Relaxed structures from a DFT study of Cu on Ga's site in GaAs (F-43m)

They can include metastable forms and reference structures, such as a clean host or a free molecule. Learned potentials proposed many of the starting structures, and made any amorphous part.

A periodic cell (As108CuGa107, charge -1, net moment 1 μB), relaxed in HSE06:
216
Lattice="0 0 -17.0037 17.0042 0 0 0 -17.0043 0" pbc="T T T"
Ga 8.502 -14.172 -17.002
Ga 5.671 -5.666 -16.998
Ga 2.839 -2.833 -16.998
Ga 5.672 0.001 -17.001
As 1.415 -15.586 -15.59
As 7.086 -15.587 -15.583
As 12.752 -15.586 -15.586
As 9.919 -12.753 -15.585
As 15.584 -12.753 -15.589
As 4.249 -12.75 -15.59
As 1.416 -9.918 -15.588
As 7.085 -9.914 -15.586
As 12.751 -9.92 -15.588
As 4.252 -7.083 -15.583
As 9.919 -7.084 -15.583
As 15.587 -7.086 -15.587
As 1.42 -4.251 -15.584
As 12.753 -4.255 -15.588
As 7.087 -4.246 -15.58
As 4.256 -1.416 -15.581
As 9.919 -1.416 -15.584
As 15.593 -1.419 -15.59
Ga 2.834 -16.999 -14.17
Ga 8.507 -17.001 -14.156
Ga 0 -14.169 -14.171
Ga 5.666 -14.166 -14.168
Ga 11.328 -14.179 -14.161
Ga 2.836 -11.333 -14.169
Ga 8.499 -11.334 -14.17
Ga 14.166 -11.339 -14.169
Ga 0.001 -8.501 -14.168
Ga 5.672 -8.495 -14.163
Ga 11.334 -8.505 -14.166
Ga 2.841 -5.662 -14.163
Ga 8.506 -5.657 -14.158
Ga 14.171 -5.669 -14.168
Ga 0.005 -2.833 -14.165
Ga 5.682 -2.82 -14.153
Ga 11.339 -2.835 -14.168
Ga 14.178 -0.001 -14.176
As 4.245 -15.583 -12.759
As 15.59 -15.586 -12.755
As 12.752 -12.755 -12.752
As 1.414 -12.749 -12.756
As 7.086 -12.747 -12.761
As 4.253 -9.914 -12.751
As 15.585 -9.918 -12.754
As 1.421 -7.083 -12.751
As 12.752 -7.085 -12.752
As 15.592 -4.253 -12.753
As 12.77 -1.419 -12.769
As 9.92 -15.587 -12.739
As 9.918 -9.921 -12.75
As 7.088 -7.076 -12.743
As 4.258 -4.243 -12.745
As 9.918 -4.233 -12.738
As 1.423 -1.416 -12.749
As 7.09 -1.401 -12.73
Ga 5.688 -16.951 -11.313
Ga 2.835 -14.165 -11.339
Ga 8.451 -14.199 -11.322
Ga 14.17 -14.174 -11.334
Ga 0.001 -11.332 -11.336
Ga 5.667 -11.341 -11.337
Ga 11.327 -11.35 -11.328
Ga 2.841 -8.495 -11.333
Ga 8.504 -8.502 -11.329
Ga 14.168 -8.503 -11.334
Ga 0.005 -5.666 -11.333
Ga 11.337 -5.661 -11.334
Ga 5.685 -5.644 -11.319
Ga 2.85 -2.82 -11.322
Ga 8.54 -2.775 -11.289
Ga 14.171 -2.837 -11.337
Ga 0.003 0.001 -11.333
Ga 11.338 -0.035 -11.338
As 1.421 -15.587 -9.918
As 7.131 -15.623 -9.875
As 12.754 -15.594 -9.931
As 9.908 -12.774 -9.927
As 15.589 -12.752 -9.921
As 4.243 -12.748 -9.919
As 1.418 -9.913 -9.92
As 7.087 -9.924 -9.918
As 12.748 -9.922 -9.92
As 4.261 -7.076 -9.916
As 9.918 -7.078 -9.916
As 15.59 -7.087 -9.919
As 12.761 -4.255 -9.917
As 1.423 -4.247 -9.917
As 7.097 -4.215 -9.903
As 4.273 -1.403 -9.913
As 15.588 -1.417 -9.919
As 9.93 -1.338 -9.865
Ga 5.681 -14.201 -8.553
Ga 2.847 -17.002 -8.498
Ga 0.003 -14.172 -8.503
Ga 11.304 -14.217 -8.504
Ga 8.502 -11.356 -8.503
Ga 2.834 -11.335 -8.506
Ga 14.161 -11.346 -8.505
Ga -0.001 -8.503 -8.504
Ga 5.675 -8.502 -8.501
Ga 11.333 -8.501 -8.502
Ga 2.843 -5.661 -8.497
Ga 14.172 -5.67 -8.504
Ga 8.508 -5.647 -8.496
Ga 0.002 -2.833 -8.5
Ga 5.706 -2.781 -8.457
Ga 11.326 -2.811 -8.538
Cu 8.484 -0.024 -8.517
Ga 14.163 -0.002 -8.502
As 9.892 -15.666 -7.126
As 4.265 -15.589 -7.084
As 15.588 -15.589 -7.087
As 1.419 -12.753 -7.085
As 7.078 -12.776 -7.099
As 12.738 -12.772 -7.095
As 4.255 -9.922 -7.086
As 9.915 -9.924 -7.09
As 15.581 -9.923 -7.087
As 1.42 -7.086 -7.085
As 7.088 -7.078 -7.086
As 12.749 -7.082 -7.085
As 15.589 -4.254 -7.085
As 4.26 -4.239 -7.084
As 9.917 -4.224 -7.085
As 1.42 -1.417 -7.085
As 12.754 -1.425 -7.086
As 7.134 -1.345 -7.082
Ga 2.843 -14.18 -5.677
Ga 8.5 -14.225 -5.71
Ga 14.164 -14.176 -5.673
Ga 5.676 -11.351 -5.678
Ga 11.328 -11.35 -5.677
Ga -0.001 -11.34 -5.671
Ga 2.838 -8.506 -5.67
Ga 8.502 -8.502 -5.672
Ga 14.162 -8.505 -5.672
Ga -0.001 -5.672 -5.668
Ga 5.669 -5.663 -5.665
Ga 11.325 -5.653 -5.679
Ga 2.834 -2.837 -5.663
Ga 8.46 -2.811 -5.68
Ga 14.17 -2.833 -5.671
Ga 0.002 -0.001 -5.668
Ga 5.665 -0.042 -5.67
Ga 11.324 0 -5.682
As 1.418 -15.587 -4.252
As 7.074 -15.599 -4.256
As 12.752 -15.594 -4.253
As 4.252 -12.756 -4.254
As 9.909 -12.777 -4.272
As 15.583 -12.755 -4.255
As 1.416 -9.921 -4.253
As 7.085 -9.923 -4.257
As 12.746 -9.927 -4.257
As 4.251 -7.087 -4.252
As 9.919 -7.082 -4.255
As 15.583 -7.09 -4.253
As 12.752 -4.251 -4.252
As 9.917 -1.425 -4.255
As 15.589 -1.419 -4.25
As 1.414 -4.256 -4.249
As 7.086 -4.257 -4.242
As 4.233 -1.421 -4.233
Ga 5.672 -14.176 -2.838
Ga 11.331 -14.177 -2.842
Ga 17.003 -14.173 -2.838
Ga 2.836 -11.34 -2.838
Ga 8.5 -11.349 -2.846
Ga 14.166 -11.339 -2.838
Ga -0.001 -8.504 -2.836
Ga 5.67 -8.505 -2.836
Ga 11.332 -8.505 -2.841
Ga 2.836 -5.67 -2.833
Ga 8.5 -5.67 -2.832
Ga 14.166 -5.669 -2.837
Ga 0 -2.836 -2.832
Ga 5.666 -2.838 -2.833
Ga 11.331 -2.832 -2.837
Ga 2.827 -0.002 -2.825
Ga 8.503 -0.003 -2.843
Ga 14.169 -0.003 -2.835
As 4.251 -15.587 -1.416
As 9.917 -15.59 -1.418
As 15.586 -15.588 -1.419
As 1.415 -12.753 -1.42
As 7.084 -12.754 -1.417
As 12.749 -12.755 -1.422
As 4.25 -9.919 -1.419
As 9.917 -9.925 -1.424
As 15.585 -9.921 -1.419
As 1.416 -7.087 -1.417
As 7.085 -7.087 -1.414
As 12.75 -7.089 -1.42
As 4.251 -4.254 -1.411
As 9.919 -4.253 -1.416
As 15.586 -4.254 -1.417
As 1.414 -1.42 -1.41
As 7.085 -1.418 -1.418
As 12.753 -1.419 -1.416
Ga 2.834 -14.169 -0.001
Ga 14.166 -14.172 -0.002
Ga -0.001 -11.338 -0.001
Ga 5.669 -11.334 0
Ga 11.333 -11.34 -0.002
Ga 2.836 -8.501 0.001
Ga 8.5 -8.503 0
Ga 14.168 -8.504 -0.001
Ga 0.001 -5.668 0.001
Ga 11.335 -5.671 -0.001
Ga 8.504 -2.832 0.001
Ga 14.17 -2.835 0.001
Ga -0.001 0.001 -0.001
Ga 11.336 -0.001 0.001

A periodic cell (As108CuGa107, charge -2), relaxed in HSE06:
216
Lattice="0 0 -17.0037 17.0042 0 0 0 -17.0043 0" pbc="T T T"
Ga 5.67 -11.335 -16.999
Ga 11.336 -5.668 -16.999
Cu 0.002 -0.002 -17.001
Ga 2.804 -14.201 -16.948
Ga 14.201 -2.803 -16.948
As 1.365 -15.633 -15.638
As 7.08 -15.588 -15.588
As 12.778 -15.591 -15.589
As 9.923 -12.755 -15.586
As 15.592 -12.777 -15.589
As 4.256 -12.747 -15.589
As 1.416 -9.923 -15.588
As 7.088 -9.915 -15.586
As 12.757 -9.922 -15.586
As 4.248 -7.079 -15.587
As 9.916 -7.087 -15.586
As 15.589 -7.079 -15.588
As 12.747 -4.255 -15.589
As 1.411 -4.224 -15.592
As 7.08 -4.247 -15.587
As 4.224 -1.411 -15.592
As 9.923 -1.415 -15.588
As 15.633 -1.365 -15.638
Ga 2.801 -16.947 -14.203
Ga 0.056 -14.201 -14.2
Ga 5.663 -14.168 -14.167
Ga 11.354 -14.185 -14.183
Ga 14.186 -11.353 -14.183
Ga 2.836 -11.34 -14.168
Ga 8.505 -11.339 -14.171
Ga 0 -8.501 -14.173
Ga 5.665 -8.498 -14.172
Ga 11.34 -8.504 -14.171
Ga 8.499 -5.664 -14.172
Ga 14.169 -5.662 -14.167
Ga 2.818 -5.648 -14.186
Ga 5.649 -2.817 -14.186
Ga 11.341 -2.835 -14.167
Ga 16.948 -2.799 -14.203
Ga 14.201 -0.055 -14.199
Ga 8.502 0.001 -14.173
As 9.922 -15.586 -12.755
As 15.591 -15.59 -12.777
As 7.088 -12.752 -12.752
As 12.758 -12.757 -12.757
As 4.252 -9.915 -12.752
As 9.921 -9.92 -12.753
As 15.587 -9.921 -12.755
As 1.417 -7.079 -12.756
As 7.083 -7.082 -12.753
As 12.753 -7.087 -12.752
As 9.916 -4.251 -12.752
As 4.245 -4.244 -12.759
As 1.412 -1.411 -12.78
As 7.08 -1.416 -12.756
As 4.255 -15.589 -12.749
As 1.415 -12.747 -12.748
As 15.59 -4.254 -12.749
As 12.747 -1.414 -12.747
Ga 14.186 -14.185 -11.352
Ga 2.818 -2.817 -11.355
Ga 0 0.001 -11.358
Ga 5.668 -16.997 -11.336
Ga 2.837 -14.168 -11.341
Ga 8.505 -14.172 -11.338
Ga 0.005 -11.335 -11.335
Ga 5.668 -11.336 -11.336
Ga 11.342 -11.342 -11.341
Ga 2.832 -8.498 -11.339
Ga 8.502 -8.501 -11.338
Ga 14.173 -8.504 -11.338
Ga 5.662 -5.66 -11.342
Ga 11.337 -5.667 -11.336
Ga 16.998 -5.667 -11.336
Ga 8.499 -2.831 -11.339
Ga 14.169 -2.835 -11.341
Ga 11.336 -0.004 -11.335
As 1.416 -15.588 -9.924
As 7.088 -15.586 -9.916
As 12.757 -15.587 -9.921
As 4.252 -12.752 -9.916
As 9.921 -12.753 -9.919
As 15.588 -12.755 -9.921
As 1.418 -9.915 -9.916
As 7.086 -9.918 -9.918
As 12.754 -9.92 -9.919
As 4.251 -7.082 -9.921
As 9.919 -7.085 -9.918
As 15.587 -7.087 -9.916
As 12.753 -4.251 -9.916
As 1.417 -4.247 -9.924
As 7.083 -4.249 -9.921
As 4.248 -1.416 -9.924
As 9.916 -1.417 -9.916
As 15.589 -1.415 -9.924
Ga 0.001 -14.174 -8.501
Ga 5.666 -14.172 -8.499
Ga 11.341 -14.172 -8.503
Ga 2.833 -11.339 -8.499
Ga 8.503 -11.338 -8.501
Ga 14.173 -11.34 -8.503
Ga 0 -8.502 -8.501
Ga 5.666 -8.501 -8.502
Ga 11.339 -8.502 -8.501
Ga 2.832 -5.664 -8.505
Ga 8.502 -5.665 -8.502
Ga 14.172 -5.665 -8.499
Ga 0 -2.829 -8.502
Ga 5.665 -2.83 -8.505
Ga 11.34 -2.831 -8.499
Ga 2.831 0.001 -8.502
Ga 8.503 0.002 -8.501
Ga 14.175 0 -8.501
As 4.249 -15.586 -7.082
As 9.918 -15.586 -7.086
As 15.59 -15.589 -7.079
As 1.418 -12.755 -7.081
As 7.085 -12.753 -7.083
As 12.754 -12.753 -7.085
As 4.251 -9.92 -7.083
As 9.92 -9.919 -7.084
As 15.587 -9.917 -7.086
As 1.418 -7.087 -7.088
As 7.086 -7.085 -7.085
As 12.754 -7.084 -7.083
As 4.252 -4.251 -7.088
As 9.921 -4.25 -7.083
As 15.587 -4.248 -7.082
As 1.416 -1.415 -7.081
As 7.088 -1.417 -7.088
As 12.757 -1.417 -7.081
Ga 11.338 -16.999 -5.666
Ga 2.82 -14.185 -5.65
Ga 8.501 -14.172 -5.664
Ga 14.171 -14.17 -5.66
Ga 5.663 -11.341 -5.662
Ga 11.339 -11.338 -5.666
Ga 17 -11.337 -5.666
Ga 2.832 -8.504 -5.664
Ga 8.503 -8.502 -5.665
Ga 14.173 -8.5 -5.664
Ga 0.005 -5.668 -5.668
Ga 5.668 -5.667 -5.667
Ga 11.342 -5.662 -5.662
Ga 2.836 -2.835 -5.663
Ga 8.505 -2.831 -5.664
Ga 14.186 -2.82 -5.65
Ga 5.67 -0.004 -5.668
Ga 0.001 0 -5.644
As 12.751 -15.592 -4.253
As 15.593 -12.751 -4.253
As 7.085 -9.92 -4.25
As 4.252 -7.087 -4.252
As 9.921 -7.084 -4.25
As 1.415 -4.255 -4.257
As 7.088 -4.251 -4.252
As 4.257 -1.414 -4.257
As 1.415 -15.591 -4.227
As 7.083 -15.587 -4.248
As 4.247 -12.757 -4.246
As 9.919 -12.753 -4.25
As 1.418 -9.922 -4.248
As 12.754 -9.918 -4.25
As 15.588 -7.082 -4.248
As 12.758 -4.246 -4.246
As 9.923 -1.417 -4.248
As 15.592 -1.414 -4.227
Ga 14.205 -16.952 -2.799
Ga 5.652 -14.185 -2.818
Ga 11.345 -14.17 -2.833
Ga 16.952 -14.205 -2.799
Ga 2.821 -11.353 -2.818
Ga 8.501 -11.339 -2.831
Ga 14.171 -11.344 -2.833
Ga 0.001 -8.502 -2.829
Ga 5.666 -8.504 -2.832
Ga 11.341 -8.5 -2.831
Ga 2.836 -5.662 -2.836
Ga 8.505 -5.665 -2.832
Ga 14.185 -5.651 -2.819
Ga 0.056 -2.803 -2.802
Ga 5.663 -2.835 -2.836
Ga 11.354 -2.82 -2.819
Ga 2.804 -0.055 -2.803
Ga 8.503 0 -2.829
As 4.227 -15.59 -1.414
As 9.925 -15.589 -1.414
As 15.641 -15.64 -1.363
As 1.415 -12.777 -1.413
As 7.083 -12.755 -1.417
As 12.751 -12.751 -1.412
As 4.249 -9.921 -1.417
As 9.918 -9.917 -1.417
As 15.59 -9.924 -1.414
As 1.416 -7.079 -1.416
As 7.088 -7.087 -1.418
As 12.757 -7.082 -1.416
As 4.255 -4.254 -1.415
As 9.922 -4.248 -1.417
As 15.591 -4.226 -1.414
As 1.366 -1.364 -1.37
As 7.08 -1.414 -1.416
As 12.777 -1.414 -1.413
Ga 14.205 -14.205 -0.052
Ga 2.8 -2.8 -0.057
Ga 8.503 -14.174 0.001
Ga 0.001 -11.359 0.001
Ga 11.338 -11.337 -0.004
Ga 2.831 -8.501 0
Ga 8.503 -8.502 -0.001
Ga 14.175 -8.502 0.001
Ga 5.668 -5.667 -0.006
Ga 0 -5.645 0
Ga 8.502 -2.829 0
Ga 5.646 0.001 0
Ga 11.36 0 0.001
